DFT results

Compound; Symmetry; Functional; net magnetization [μ_B/atom]
molybdenum dinitride; #187; DFT-r2SCAN; 0.00
Co3Au6Ge5; #162; DFT-r2SCAN; 0.00
NiPd3Si4; #6; DFT-r2SCAN; 0.00
Ga11AlO18; #143; DFT-r2SCAN; 0.00